Calculated properties

WC run on FeCrSiGe in P2_1, biaxial ε∥ = +1%, (100) plane finished: density of states within about 0.2 eV of the Fermi level = 0.867 states/eV per atom, spin polarisation near the Fermi level = -13.51 %, largest spin moment on one atom = 0.707 μB